Simulation summary

r2SCAN+rVV10 gives a C atom (in C5H7O2; bonded to 3 H and C; C-C 1.49 Å) of reacted acetylacetone (enol) (split into C5H7O2 (on Si) and H (on O)) on dried amorphous SiO2, with strained, exposed Si and 1.4 free OH per nm² (coverage 0.69 per nm²) (remark: one small patch, and a learned potential made the glass; the surface is metastable, as it has a lower form; other products may be lower) a d_C-H of 1.09 angstrom and a Δz above the uppermost heavy atom of the adsorbate-free surface of -0.3 angstrom.